crystal & case & functional & remark & total reaction energy per atom removed [eV] \\
\hline
(111) facet of BaF2 & reaction Ba* + 2 F* + 2 Al(CH3)3(g) → Ba vacancy + Ba(CH3)2(g) + 2 AlF(CH3)2(g) at a top Ba atom (originally bonded to 7 F), 1.48 nm² cell & HSE06-D3(BJ)//r2SCAN+rVV10 & r2SCAN+rVV10 missed its lab check on which materials etch & 7.37 \\